DFT results

crystal; space group; system; theory; result
Zr₃O₃N₂; No. 63; (100) face; r2SCAN+rVV10; surface energy 1.37 J/m2
rhombohedral AlPrO₃; -; temperature: 300; Boltzmann equation in the hybrid HSE06; "mean lattice thermal conductivity at 300 K by the Boltzmann equation in HSE06 7.88 W/(m K); lattice thermal conductivity in its worst direction at 300 K by the Boltzmann equation in HSE06 6.85 W/(m K); ratio of the best direction's lattice thermal conductivity to the worst's at 300 K by the Boltzmann equation in HSE06 1.45; mean width of the phonons, as a share of their frequency, at 300 K by the Boltzmann equation in HSE06 2.35 %; share of the lattice thermal conductivity that is tunnelling between modes at 300 K by the Boltzmann equation in HSE06 7.75 %"
Ga₂GeTe; No. 122; -; perturbation theory (r2SCAN); electronic permittivity, as AMSET was given it 13.8
InGa7N8; Cm; -; r2SCAN meta-GGA; electronic permittivity by r2SCAN 5.66
barium indium oxide (Ba₅In₆O₁₄); No. 36; -; an optimally tuned hybrid (PBE-based, with a spin-orbit correction); computed excess of the least direct gap over the band gap, by the optimally tuned hybrid 0.03 eV
ordered HgTe₀.₇₅S₀.₂₅; No. 115; -; r2SCAN+rVV10; "transmittance of daylight through a film 10 nm thick 42 %; plasmonic quality −ε1/ε2 at 1550 nm 0.00; reflectance at 1550 nm 33 %; contrast of the reflectance between polarisations at 1550 nm 0 points"
Sr3ErRhO6; R-3c; -; the Bethe-Salpeter equation for an X-ray absorption spectrum (on r2SCAN's bands); cross-section at the first peak of the O K edge by the Bethe-Salpeter equation 1.71 Mb
ordered PdSe₀.₅S₀.₅; No. 115; -; r2SCAN meta-GGA; formation energy -0.40 eV/atom